{"compound": "Fe6Al2B", "space_group": "P-62m, No. 189", "system": "V_Fe^0 defect (14-fold site), 27 atoms per supercell", "method": "r2SCAN", "density of states within about 0.4 eV of the Fermi level [states/eV per atom]": 0.479, "spin polarisation near the Fermi level [%]": -48.23, "net spin moment of the cell [μB]": 41.35, "largest spin moment on one atom [μB]": 2.712}
{"compound": "Sr3Cr2O8", "space_group": "C2, No. 5", "method": "PBEsol", "longitudinal speed of sound in a polycrystal [km/s]": 5.482, "transverse speed of sound in a polycrystal [km/s]": 2.841, "elastic Debye temperature [K]": 397.1}
{"compound": "RbNaCdO2", "space_group": "C2/c, No. 15", "method": "PBEsol", "lattice constant a [Å]": 7.473, "lattice constant b [Å]": 10.04, "lattice constant c [Å]": 6.058, "density [g/cm³]": 4.679, "mean distance to the nearest neighbour [Å]": 2.364, "β of the conventional cell [°]": 127.8}
{"compound": "Ta2FeIr2NiZn2", "space_group": "P-4m2, No. 115", "system": "V_Ni^0 defect, 32 atoms per supercell", "method": "PBEsol+DMFT", "largest lasting moment of a d shell in the paramagnet [μB]": 0.503, "largest instantaneous moment of a d shell [μB]": 1.803}
{"compound": "ordered CdS0.6Se0.4", "space_group": "Imm2, No. 44", "system": "(010)-oriented surface, 10.5 Å thin film", "method": "PBEsol+D3(BJ)", "electron affinity [eV]": 4.43}
{"compound": "Ti2Fe3Sb2", "space_group": "R3m, No. 160", "method": "MACE-MPA-0 (machine-learned potential)", "lowest optical phonon at the zone centre (negative if imaginary) [cm⁻¹]": 110.2}
{"compound": "LaZnPS", "space_group": "R-3m, No. 166", "method": "PBEsol", "remark": "doubtful: the gap is so narrow that the bands may be crossed or inverted", "calculated band gap [eV]": 0.09}
{"compound": "Ruddlesden-Popper Sr2TiO4", "space_group": "I4/mmm", "system": "K substituting for Sr, 1 in 10", "method": "r2SCAN", "lattice constant a [Å]": 3.897, "lattice constant c [Å]": 12.62, "mean distance from the doped site to its 9 nearest neighbours [Å]": 2.781, "change in volume per atom [%]": 0.664}
{"compound": "Hf3C2", "space_group": "R-3m, No. 166", "method": "HISS", "calculated band gap [eV]": 0.00}
{"compound": "Ba2AuSb", "space_group": "P4/mmm, No. 123", "system": "Sb_i^0 defect, 32 atoms per supercell", "method": "HSE12s", "density of states within about 0.4 eV of the Fermi level [states/eV per atom]": 0.322}
{"compound": "Sc4Au2AgGa", "space_group": "R-3m, No. 166", "system": "(11-20)-oriented surface, 11.9 Å thin film", "method": "vdW-DF-C09", "work function [eV]": 3.40}
{"compound": "HfPd", "space_group": "Cmcm, No. 63", "system": "Zn_Pd defect, 1-in-12 replacement", "method": "LDA", "remark": "doubtful: it includes the strain energy of another functional's geometry", "substitution energy [eV]": 1.20}